DFT results

| crystal | space group | theory | highest magnetic moment on any atom [μ_B] | magnetization [T] | FM stabilisation energy against the most favourable competing order [meV per magnetic atom] | experiment |
|---|---|---|---|---|---|---|
| MgFe2O4 | R3m | DFT (r2SCAN) | 3.86 | 0.79 | -191 | MgFe2O4 (Fd-3m): saturation magnetisation = 0.14 T (298 K); MgFe2O4 (spinel, Fd-3m): ordered moment = 3.89 μB (for Fe, Fe3+ on tetrahedral A site, 14 mol% Mg on A sites, neutron diffraction) |